DFT results

- Al3IrHf3Si2 (P-62m, #189): MACE-MPA-0 (machine-learned potential) frequency of the lowest Γ-point optical mode (negative values denote imaginary frequencies) 83.96 cm⁻¹
- MgCaBa (I4mm, #107), +2% biaxial strain parallel to (110), zero out-of-plane strain: PBEsol frequency of the lowest Γ-point optical mode (negative values denote imaginary frequencies) 84.51 cm⁻¹
- RuNbSi (P-6m2, #187), under biaxial strain of +1% in the (10-10) plane: PET-OMat-S (machine-learned potential) frequency of the lowest Γ-point optical mode (negative values denote imaginary frequencies) 118.6 cm⁻¹
- CdLiPTe4 (I-4, #82), uniaxially strained by -2.4% along [110], zero transverse strain: r²SCAN frequency of the lowest Γ-point optical mode (negative values denote imaginary frequencies) 27.50 cm⁻¹
- Y2BaO2 (I4/mmm, #139): r²SCAN frequency of the lowest Γ-point optical mode (negative values denote imaginary frequencies) 34.69 cm⁻¹
- Cu9Au2Pt (P-3m1, #164): MACE-MPA-0 (machine-learned potential) frequency of the lowest Γ-point optical mode (negative values denote imaginary frequencies) 63.45 cm⁻¹
- CrC (Fm-3m), -0.8% biaxial strain in the (110) plane: r²SCAN frequency of the lowest Γ-point optical mode (negative values denote imaginary frequencies) 434.0 cm⁻¹
- Nb2Sr2O7 (C2/m, #12): r²SCAN frequency of the lowest Γ-point optical mode (negative values denote imaginary frequencies) 86.33 cm⁻¹